Crystal	System	Method	Remark	log10 Γ for the lowest-barrier hop of Cl to another site, Γ in s⁻¹, q = -1, 100 °C	log10 Γ for the lowest-barrier hop of Cl to another site, Γ in s⁻¹, q = -1, 250 °C	log10 Γ for the lowest-barrier hop of Cl to another site, Γ in s⁻¹, q = -1, 400 °C
chlorine interstitial in low-density a-InGaZnO4 with a density of 4.75 g cm⁻³	site average	HSE06 + transition-state theory with r2SCAN prefactors	a learned potential made the glass; not checked against measurements; a lower hop is often missed; one hop doesn't show how mobile it is	1.1	4.3	6.0